First-principles data

Crystal & Space group & System & Theory & Remark & Electron band mass [m₀] \\
\hline
MgZnGa4O8 & F-43m & +2.4% biaxial strain in the (110) plane & LDA & - & 0.23 \\
Sc$_5$AlN$_6$ & P31m & constrained to the Ga$_5$AlN$_6$ lattice & vdW-DF-cx & - & 1.02 \\
Sc$_2$ZnGeO$_6$ & P$\bar{6}$m2 & - & PBEsol & - & 0.41 \\
Pb4SSeTe2 & Pm & - & rVV10 & doubtful & 0.66 \\
CsLi6BiO6 & R-3m & - & PBEsol & - & 0.42 \\
NaIO$_2$F$_2$ & Cmcm & - & LDA & doubtful & 1.74 \\
BaMgS$_2$ & R$\bar{3}$m & - & revPBE & - & 0.46 \\
Mg$_2$ZrTiO$_6$ & Amm2 & - & rSCAN & - & 0.52 \\